Simulation summary

We ran DFT-r2SCAN on polar orthorhombic (Pca21) HfO2 with Sc on 12.5% of the cation sites and compensating vacancies on 3.12% of the O sites ((111) film at 0% biaxial strain, one quasi-random Hf28Sc4O62 cell, single domain, axis 1 the long one and 3 along the polarization as counted from fluorite) (remark: not checked against measurements) and found that its clamped-film piezoelectric coefficient d33,f along the film normal is -1.96 pm/V. We ran RPBE on r2SCAN geometries on Cu_Ta in tantalum monocarbide (No. 225) (Δμ_i ≤ 0 and vacancy E_f ≥ 0 as the only bounds on the rich limits, no limits from other compounds) (remark: not checked against measurements) and found that its solution energy of Cu under Ta-rich conditions, relative to bulk Cu is 3.02 eV and its solution energy of Cu under C-rich conditions, relative to bulk Cu is 2.60 eV. When V_O with H and F added, near the amorphous Al₂O₃/amorphous InGaZn₄O₇ interface (a-Al₂O₃ side of interface 1, d = 0.2 Å) is calculated with HISS (remark: one site in one model; one charge is only metastable; the same calculation in HSE06 missed its lab check), the (+2/+1) charge transition level above the VBM of amorphous InGaZn₄O₇ is 5.43 eV. We ran transition-state theory on optB88-vdW//r2SCAN+rVV10 on the reaction SiH4 → SiH3* + H* on amorphous HfO₂ with 6.7 OH/nm² (1.19 nm² supercell, gas pressure 10 Pa) (remark: r2SCAN+rVV10 missed its lab check on sticking probabilities; a higher saddle may lie on the way; one patch of a glass that a learned potential made; other bonds change too; the saddle covers only part of the step; with estimated vibrations) and found that its log10[k(250 °C)/s⁻¹] for the adsorbed precursor state reacting is 3.2. When the aqueous-phase water attack that cleaves the Si-C bond of a low-k carbon-doped oxide model (the Si(OSiH₃)(OH)₂-CH₃ cluster) (extra explicit H2O: 3, medium: pure water, mechanism: associative) is calculated with ωB97M-V/C-PCM//B3LYP-D4 (remark: this method missed its lab check; in ωB97M-V/SMD it lies below a neighboring minimum, so is no barrier from that side), the ΔG‡(TS1) relative to separated reactants (Si–O formation + 2 H transfers, 25 °C) is 110.1 kJ mol⁻¹. When the reaction Ir(EtCp)(cod)* → Ir(cyclo[C(CHCH3)CHCHCHCH])(cod)* + H* on Ir(111) precovered with 7.4 O per nm² (1.61 nm² cell, cod: 1,5-cyclooctadiene) is calculated with harmonic transition-state theory on r2SCAN+rVV10//rev-vdW-DF2 (remark: the same calculation in rev-vdW-DF2 missed its lab check on clean surfaces' barriers; may be too fast, as any rise to the separated fragments isn't counted), the decadic logarithm of the reactive sticking coefficient at 300 °C in the absence of blocking by the layer is -1.5. When off-center substitutional O at the Si site in zirconium monosilicide (No. 63) is calculated with LAK + defect scattering theory (remark: not checked against measurements), the average residual resistivity per at.% over crystal directions, dilute limit is 33.4 μΩ cm per at.%. We ran RPBE-D3//r2SCAN+rVV10 on CoCp(CO)2 adsorbed on bare monoclinic ZrO2(-111) (associative (non-dissociative) adsorption at 0.75 nm⁻²) (remark: not checked against measurements) and found that its adsorption energy (negative if bound) is -0.65 eV.